First-principles data

r2SCAN ΔSCF on r2SCAN+rVV10 geometries gives a C atom (bonded to H, 2 C and La; one of 15 alike) of intact adsorbed LaCp3 on SiO₂(101) (α-cristobalite, single SiOH: 4.9 nm⁻²) (coverage 0.61 per nm²) (remark: not checked against measurements; less sure, as electrons probably drifted into a level that the hole pulls down) a core-level C 1s binding-energy shift (relative to C bonded to H, 2 C and La in gaseous LaCp3) of -0.50 eV and a final-state (screening) part of the C 1s shift (relative to C bonded to H, 2 C and La in gaseous LaCp3) of -0.54 eV.